Computed values

Sr2SiS4 [Ama2, No. 40], V(S)⁰ (3-fold site), 28-site supercell, all Δμ = 0 relative to the elemental phases
functional: WC
remark: doubtful: it includes the strain energy of another functional's geometry
defect formation energy: 2.95 eV

SrGe2I6, Ge(I)⁰ (next to 1 Ge and 2 Sr) in a sheet, 27-site supercell
functional: DFT (LDA)
ionisation energy: 5.22 eV

Ta2Mo5 [R-3m, No. 166]
functional: r²SCAN+SOC
cell volume per atom: 16.2 A^3/atom

Ba2Au3InGa4 [P-4m2, No. 115], Ga(Au)⁰ (5-fold site), 30-site supercell, all Δμ = 0 relative to the elemental phases
functional: DFT-r2SCAN
defect formation energy: 0.33 eV

Y2ZnSi [C2/m]
functional: DFT-PBEsol
cell volume per atom: 21.1 A^3/atom

Cu3Au-type TiPt3, In(Ti), 1 in every 8 substituted
functional: r²SCAN+rVV10
density of states within about 0.4 eV of the Fermi energy: 0.457 states/eV per atom

Ga3Al4N7 [R-3m], Zn substituting for Al (site 2 of 2), 25% Zn
functional: DFT-HSE06
remark: doubtful: the moment doesn't fit the electron count, so bands are partly filled on this k-mesh
theoretical largest Eg near the Fermi energy: 2.410 eV
theoretical HOMO-LUMO gap: 0.000 eV
total magnetic moment per cell: 0.750 μB
maximum site-projected spin moment: 0.544 μB

MnCoPt2Ni2 [P2/m]
functional: DFT-HSE06
density of states within about 0.2 eV of the Fermi energy: 0.243 states/eV per atom
spin polarization near the Fermi level: -22.22 %
maximum site-projected spin moment: 4.034 μB

RhCu [I4_1/amd, No. 141]
functional: DFT-HSE06
remark: doubtful: it includes the strain energy of another functional's geometry
E_form: 0.06 eV/atom

Ti3CAsN [P-3m1], P substituting for N, 1 in 8
functional: DFT-r2SCAN
unit-cell parameter a: 3.184 angstrom
lattice parameter c: 16.68 angstrom
average distance from the dopant site to its 6 nearest neighbors: 2.319 angstrom
relative variation of the volume per atom: 2.356 %

LiAg4Cu [Amm2, No. 38]
functional: HISS
density of states within about 0.4 eV of the Fermi energy: 0.238 states/eV per atom

ordered Hf0.6Ti0.4Se2, Ta(Hf) (site 2 of 2) in a sheet, 1 in every 6 substituted
functional: DFT-HSE06
E_vac − EF: 5.04 eV